Computed values

According to DFT (PBEsol), Nb impurity at the coincidence interface of (111)-oriented Cu and (0001)-oriented Ru (one solute atom per 0.72 nm², matched at 13:12 surface cells, rotated by 16.1°, Ru strained by -2.7% and -2.7%) (remark: the same calculation in r2SCAN missed its lab check; an idealized interface, with no sites tried inside the Ru; the conductor would break within itself first) has a ΔW_sep per solute atom (Rice-Wang), solute on the Cu fracture surface, negative for embrittlement of 0.97 eV.
According to DFT (PBEsol), substitutional Mo on the Ir site at the Σ3 (112)[1-10] symmetric tilt grain boundary of CsCl-type IrAl (one solute atom per 0.88 nm²) (remark: not checked against measurements) has a ΔW_sep per solute atom (Rice-Wang), solute at the most stable site of either fracture surface, negative for embrittlement of 0.74 eV.